| Compound | Space group | Method | PBEsol energy gap between non-f states at the valency found in the Hubbard-I limit [eV] |
|---|---|---|---|
| Nd3Os4Ge13 | Pm-3n | GGA-PBEsol | 0.0 |